Computed values

Within PBEsol, orthorhombic CrMn2Se3 (#71) is found to have a unit-cell parameter a of 3.707 Å, a lattice parameter b of 5.260 Å, a c of 11.12 Å, a mass density of 6.111 g/cm³, a mean distance to the closest neighbouring atom of 2.604 Å and a minimum atomic pair distance r_min of 2.592 Å.

monoclinic GeSi2O6 (#5) was studied in r2SCAN, where its unit-cell parameter a equals 8.650 Å, its lattice parameter b equals 4.904 Å and its c equals 5.496 Å.

Within r2SCAN, HfZrTaN3 (I4mm) is found to have a unit-cell parameter a of 3.180 Å, a c of 13.58 Å, a mass density of 11.92 g/cm³, a mean distance to the closest neighbouring atom of 2.210 Å and an avg. distance from Ta to its 6 NNs of 2.265 Å.

Within LDA, a two-dimensional crystal of ZnIn2S4 is found to have a unit-cell parameter a of 3.828 Å and a thickness d from the bottommost to the topmost atom of 9.306 Å.

Within PBE+D3(BJ), beta-GaS is found to have a unit-cell parameter a of 3.587 Å, a c of 15.42 Å, a mass density of 3.936 g/cm³, a mean distance to the closest neighbouring atom of 2.340 Å and an average interlayer distance d of 7.708 Å. When GaS (P63/mmc) is measured, a = 3.585 Å (GaS type) and the density is 3.75 g/cm³ (hexagonal).

Within r2SCAN, monoclinic NiAg3In2 (#6) is found to have a unit-cell parameter a of 4.947 Å, a lattice parameter b of 4.720 Å, a c of 5.133 Å, a mass density of 9.669 g/cm³, a mean distance to the closest neighbouring atom of 2.795 Å and an avg. distance from Ni to its 12 NNs of 2.898 Å.

Se substituting for P (Se(P)) in trigonal In3NPAs (#156) (on 1 of 4 sublattice sites) was studied in PBEsol, where its unit-cell parameter a equals 4.004 Å, its c equals 9.979 Å, its avg. dopant–NN distance (4 neighbors) equals 2.672 Å and its per-atom volume change ΔV/V0 equals 1.524 %.

O substituting for N (O(N)) in wurtzite InN (on 1 of 18 sublattice sites) was studied in r2SCAN, where its unit-cell parameter a equals 3.557 Å, its c equals 5.746 Å, its avg. dopant–NN distance (4 neighbors) equals 2.236 Å and its per-atom volume change ΔV/V0 equals 0.628 %.